## Cu5Si [Cm], Ge substituting for Si, 1 in 6
PBEsol results
substitution energy: 0.44 eV

## Zn8PdCa3 [C2/m, #12], Na dopant on a Ca site (NaCa) (16-fold site), 1 in 9
PBEsol results
substitution energy: 0.86 eV

## spinel magnesium orthosilicate, Pt dopant on a Si site (PtSi), 1 in 8
HSE06 results
remark: doubtful: it includes the strain energy of another functional's geometry
substitution energy: 11.32 eV

## Cu3AsSe4 [P-43m, #215], Si dopant on an As site (SiAs), 1 in 8
PET-OMAD-S (machine-learned potential) results
substitution energy: -1.14 eV

## Cr23C6 [Fm-3m, #225], Sc dopant on a Cr site (ScCr) (12-fold site), 1 in 23
r2SCAN+rVV10 results
substitution energy: 0.14 eV

## WYN3 [Pm, #6], O dopant on a N site (ON) (site 2 of 3), 1 in 21
r2SCAN results
substitution energy: -2.55 eV

## AlGa3BAs5 [Imm2, #44], Be dopant on an Al site (BeAl), 1 in 5
PET-OMat-S (machine-learned potential) results
substitution energy: 0.41 eV

## InAgMg2Se4 [Cm, #8], Cu dopant on an Ag site (CuAg), 1 in 4
PBEsol results
substitution energy: -0.07 eV

## A-type yttrium oxide, Ta dopant on an Y site (TaY), 1 in 18
HSE06 results
remark: doubtful: it includes the strain energy of another functional's geometry
substitution energy: 5.57 eV

## ZrTaS2Te2 [P3m1], V substituting for Ta, 1 in 4
r2SCAN+D3(BJ) results
substitution energy: -0.60 eV

## In4Zn3La2Mg [C222, #21], Ge dopant on an In site (GeIn) (site 2 of 3), 1 in 12
r2SCAN+rVV10+SOC results
substitution energy: 0.29 eV

## MnNa2TeO6 [R3, #146], Se dopant on an O site (SeO) (3-fold site), 1 in 24
r2SCAN results
substitution energy: 3.50 eV

## rocksalt indium phosphide, Ta dopant on an In site (TaIn), 1 in 16
PET-OMat-S (machine-learned potential) results
remark: doubtful
substitution energy: -0.91 eV

## AuSrAs [P6_3/mmc, #194], S dopant on an As site (SAs), 1 in 8
MS-PBEl results
substitution energy: 0.52 eV

## Zn4AuRh3 [Pmmm, #47], Ni dopant on a Zn site (NiZn) (next to 4 Au and 4 Rh), 1 in 16
MS1 results
remark: doubtful: it includes the strain energy of another functional's geometry
substitution energy: 1.15 eV

## D022 niobium trialuminide, Sc dopant on an Al site (ScAl) (site 2 of 2), 1 in 27
HSE06 results
remark: doubtful: it includes the strain energy of another functional's geometry
substitution energy: 1.19 eV